Computed values

Q: What does rev-vdW-DF2 give for the (11-20) surface of Ba2PtGa [R3m] (9.0 Å film)?
A: The work function is 2.8 eV.

Task: estimate the GGA-PBEsol result for a slab model of the (010) surface of CN (film thickness ~11 Å).
Answer: work function 4.2 eV

Task: estimate the HSE result for the (110) Pd3Te2 surface [Cmcm] (14.8 Å slab).
Answer: work function 4.8 eV

Task: estimate the MS-B86bl result for the (100) BaIrSnGe surface [P4/nmm] (10.5 Å slab).
Answer: work function 2.7 eV

Q: What does rev-vdW-DF2 give for the (10-11) Hf5N4 surface [R-3m] (11.0 Å slab)?
A: The work function is 4.1 eV.

Task: estimate the GGA-PBEsol result for the (001) VPt5Ni6 surface [Immm] (11.3 Å slab).
Answer: work function 5.3 eV

Q: What does HSE give for the (10-10) RhPt2Zn surface [R-3m] (7.9 Å slab) (remark: doubtful)?
A: The work function is 4.9 eV.

Task: estimate the r²SCAN result for the (10-10) Ti6ZnAs2 surface [P-62m] (5.9 Å slab).
Answer: work function 3.9 eV